Computed values

ωB97X-D3(BJ) run on reactant complex of the gas-phase abstraction Ti(N(CH3)2)2Cl2 + CH3 → Ti(N(CH3)2)2Cl + CH3Cl, in the doublet electronic state finished: titanium–chlorine distance for the bond that the reaction cleaves = 2.25 Å, bond order (Mayer) of the Ti–Cl bond broken on going from reactants to products = 1.03, carbon–chlorine distance for the bond that the reaction forms = 3.36 Å, C-Cl MBO (bond formed on reaction) = 0.00
ωB97X-D3(BJ) run on gas-phase insertion TiCpCl3 + SiF2 → Ti(SiClF2)CpCl2 finished: Ti–Cl bond distance (reacting bond, first reactant) = 2.21 Å, MBO(Ti–Cl) for the reacting bond in the first reactant = 1.14, Hirshfeld stockholder charge of the first reactant's titanium atom = 0.35 e
ωB97X-D3(BJ) run on transition state of the gas-phase protolysis TiCpCl2F + HF → TiCpClF2 + HCl, on the singlet potential energy surface finished: Ti-Cl distance (breaking bond) = 2.68 Å, Ti-Cl Mayer bond order (breaking bond) = 0.52, H-F distance (breaking bond) = 1.22 Å, H-F Mayer bond order (breaking bond) = 0.35, interatomic distance R(Ti-F) of the incipient bond = 2.00 Å, Mayer bond order of the forming Ti-F bond = 0.55
ωB97X-D3(BJ) run on TS of the silylation Ti(CH3)Cl3(g) + Si2Cl6(g) → Ti(SiCl3)(CH3)Cl2(g) + SiCl4(g), on the singlet potential energy surface finished: Ti-Cl distance (breaking bond) = 2.60 Å, Ti-Cl Mayer bond order (breaking bond) = 0.41, breaking Si–Si bond length = 2.86 Å, Mayer bond index of the cleaving Si–Si bond = 0.34, interatomic distance R(Ti-Si) of the incipient bond = 2.67 Å, Mayer bond order of the forming Ti-Si bond = 0.49
ωB97X-D3(BJ) run on gas-phase abstraction Ti(N(CH3)2)2Cl2 + SiCl3 → Ti(N(CH3)2)2Cl + SiCl4 finished: Ti–Cl bond distance (reacting bond, first reactant) = 2.23 Å, MBO(Ti–Cl) for the reacting bond in the first reactant = 1.03, Hirshfeld stockholder charge of the first reactant's titanium atom = 0.45 e
ωB97X-D3(BJ) run on intermediate of the gas-phase ligand exchange Ti(N(CH3)2)2Cl2 + BH3 → TiH(N(CH3)2)2Cl + BH2Cl, total spin 0, having both the existing and the new bonds finished: titanium–chlorine distance for the bond that the reaction cleaves = 2.52 Å, bond order (Mayer) of the Ti–Cl bond broken on going from reactants to products = 0.44, boron–hydrogen distance for the bond that the reaction cleaves = 1.24 Å, bond order (Mayer) of the B–H bond broken on going from reactants to products = 0.73, titanium–hydrogen distance for the bond that the reaction forms = 2.03 Å, Ti-H MBO (bond formed on reaction) = 0.24